compound; symmetry; method; result
Sr₃SnSeS₃; #8; hybrid DFT (HSE06); "calculated least direct gap 1.79 eV; calculated band gap with spin-orbit coupling 1.69 eV; density 4.13 g/cm³; energy above competing phases 27 meV/atom"
Li₂PtCd; #216; r²SCAN, from the optical spectrum; plasma energy of the free electrons 6.16 eV